crystal & symmetry & case & functional & result \\
\hline
Cu$_{2}$CdSiSe$_{3}$S & Cm & - & an optimally tuned hybrid with spin-orbit coupling & computed band gap 1.87 eV \\
CuGeAsTe & I2$_{1}$2$_{1}$2$_{1}$ & - & r2SCAN+rVV10 & density 5.87 g/cm³; energy above competing phases 44 meV/atom; cohesive energy 3.48 eV/atom \\
Ag2TeO4 & C2/c & - & DFT-r2SCAN & computed band gap 0.27 eV \\
(10$\bar{1}$1)-oriented SrAuP surface & P6$_{3}$/mmc & - & DFT-r2SCAN & surface energy 0.81 J/m2 \\
(001)-oriented GdNiGa$_{3}$Ge surface & I4mm & - & RPBE & adsorption energy of N by RPBE 0.06 eV \\
ZnS$_{2}$O$_{6}$F$_{2}$ & P$\bar{3}$ & - & DFT-HSE06 & computed band gap 7.39 eV \\
TaNbC$_{2}$ & R$\bar{3}$m & dilute limit of Te doping & DFT-r2SCAN & heat of solution of Te on Nb's site 5.93 eV; heat of solution of Te on Nb's site at saturation 6.10 eV; change of volume by one atom of Te on Nb's site 5.4 Å³ \\
Zr$_{4}$InC$_{3}$ & P6$_{3}$/mmc & - & DFT-r2SCAN & formation energy -0.94 eV/atom \\
AgZnGaS$_{3}$ & Cm & - & DFT-HSE06 & computed band gap 1.98 eV \\
InGaN2 & I-42d & - & DFT-r2SCAN & formation energy -0.34 eV/atom \\
(101)-oriented CeAsO surface & I4/mmm & - & RPBE & adsorption energy of N by RPBE 0.94 eV \\
PuRuB2 & Pnma & - & DFT-r2SCAN & shear modulus 118 GPa; Young's modulus 295 GPa \\
(12$\bar{3}$2)-oriented InB$_{3}$O$_{6}$ surface & R3 & - & DFT-r2SCAN & surface energy 0.74 J/m2 \\
Pb$_{3}$GeO$_{5}$ & P2$_{1}$ & - & G0W0 with spin-orbit coupling & computed band gap 3.63 eV \\
Bi2TeS2 & R3m & - & vdW-DF3-opt2 & magnetic moment 0.00 μB/atom \\
(010)-oriented ZnSnSbP surface & Cc & - & DFT-r2SCAN & surface energy 0.62 J/m2 \\